Formula  System  Functional  Remark  Result
polar orthorhombic (Pca21) Hf0.5Zr0.5O2 with Lu on 12.5% of the cation sites and compensating vacancies on 3.12% of the O sites  stress-free, one quasi-random Hf14Zr14Lu4O62 cell, lowest unconstrained path found for polarization reversal in 32 formula units  r²SCAN+rVV10  -  saddle-point volume per cation site 33.87 Å3; calculated E_gap (at the transition state) 4.2 eV
wurtzite Al0.67Sc0.33N with Ga on 8.33% of the cation sites  (0001) film at -3% biaxial strain, one quasi-random Al28Sc16Ga4N48 cell  r²SCAN+rVV10  -  V per cation 22.56 Å3; c-to-a ratio 1.638; u_avg (wurtzite internal parameter) 0.3790; mean in-plane stress (tensile positive) -10.0 GPa
polar orthorhombic (Pca2_1) Hf0.5Zr0.5O2, Y on 6.25% of cation sites, Gd on 6.25% of cation sites, compensating O vacancies on 3.12% of O sites  unstressed, disorder represented by a single Hf14Zr14Y2Gd2O62 quasirandom cell  r²SCAN+rVV10  -  V per cation 34.31 Å3; avg. polar displacement of anions vs. ideal fluorite lattice sites 0.240 angstrom
t-HfO2 (space group P42/nmc) co-doped with 12.5% Al and 6.25% Ce on cation sites plus 3.12% compensating V_O per O site  unstressed, disorder represented by a single Hf26Al4Ce2O62 quasirandom cell  r²SCAN+rVV10  the tetragonal cell is distorted, and is tetragonal only on average  V per cation 33.17 Å3
Lu-doped, O-deficient tetragonal Hf0.5Zr0.5O2 (P42/nmc) with Lu on 18.8% of cation sites and compensating vacancies on 4.69% of O sites  unstressed, disorder represented by a single Hf13Zr13Lu6O61 quasirandom cell  r²SCAN+rVV10  nearer to cubic than to tetragonal  V per cation 33.38 Å3
polar o-ZrO2 with 6.25% of the cations replaced by Lu and 1.56% of the O sites left vacant as compensation  zero stress, one Zr30Lu2O63 SQS supercell, best unconstrained minimum-energy path found for switching 32 f.u.  r²SCAN+rVV10  -  saddle-point volume per cation site 34.08 Å3; calculated E_gap (at the transition state) 4.2 eV
Ge,Ti-codoped polar orthorhombic ZrO2 (Pca2₁) with 3.12% Ge and 3.12% Ti on the cation sites  unstressed, disorder represented by a single Zr30GeTiO64 quasirandom cell  r²SCAN+rVV10  -  V per cation 33.76 Å3; avg. polar displacement of anions vs. ideal fluorite lattice sites 0.255 angstrom
Y-doped layered hexagonal Al0.67Sc0.33N (8.33% of cation sites, layers held flat)  Al28Sc16Y4N48 SQS supercell, one configuration, coherent with wurtzite (0001) at -1% biaxial strain  r²SCAN+rVV10  -  V per cation 21.70 Å3; c-to-a ratio 1.403; mean in-plane stress (tensile positive) -28.4 GPa
cubic rocksalt (B1) GaN with 20.8% scandium substitution on the cation sublattice  unstressed, disorder represented by a single Ga38Sc10N48 quasirandom cell  r²SCAN+rVV10  -  V per cation 19.55 Å3
wurtzite AlN alloyed with Mg and Ge at 16.7% and 16.7% of the cation sites, respectively  unstressed, disorder represented by a single Al32Mg8Ge8N48 quasirandom cell  r²SCAN+rVV10  -  V per cation 21.64 Å3; c-to-a ratio 1.604; u_avg (wurtzite internal parameter) 0.3810
wurtzite AlN alloyed with Li and Ti at 2.08% and 4.17% of the cation sites, respectively  unstressed, disorder represented by a single Al45Ti2LiN48 quasirandom cell  r²SCAN+rVV10  -  V per cation 20.91 Å3; c-to-a ratio 1.595; u_avg (wurtzite internal parameter) 0.3829
wurtzite AlN alloyed with Li and P at 16.7% and 16.7% of the cation sites, respectively  unstressed, disorder represented by a single Al32Li8P8N48 quasirandom cell  r²SCAN+rVV10  -  V per cation 20.37 Å3; c-to-a ratio 1.591; u_avg (wurtzite internal parameter) 0.3807
polar o-HfO2 with 18.8% of the cations replaced by Al and 4.69% of the O sites left vacant as compensation  stress-free, one Hf26Al6O61 SQS, homogeneous ferroelectric reversal, oxygen shifting across the cation planes via the Pbcm phase  r²SCAN+rVV10  the polar phase is strongly distorted  saddle-point volume per cation site 31.64 Å3; calculated E_gap (at the transition state) 3.6 eV
Be-doped layered hexagonal ZnO (16.7% of cation sites, layers held flat)  unstressed, disorder represented by a single Zn40Be8O48 quasirandom cell  r²SCAN+rVV10  -  V per cation 21.24 Å3; c-to-a ratio 1.410
noncentrosymmetric orthorhombic Pca2₁ polymorph of ZrO2  (111) film, 0% biaxial strain, homogeneous switching via the tetragonal phase  r²SCAN+rVV10  -  saddle-point volume per cation site 33.95 Å3; calculated E_gap (at the transition state) 4.7 eV
polar orthorhombic (Pca21) ZrO2 with Si on 6.25% of the cation sites  (111)-oriented film at -1% biaxial strain, single Zr30Si2O64 special quasirandom structure, lowest unconstrained polarization-switching path found for 32 formula units  r²SCAN+rVV10  -  saddle-point volume per cation site 33.58 Å3; calculated E_gap (at the transition state) 4.4 eV